Formula; Space group; Method; Volume [Å³ per atom]
VWAl; P3m1, trigonal; r2SCAN; 14.7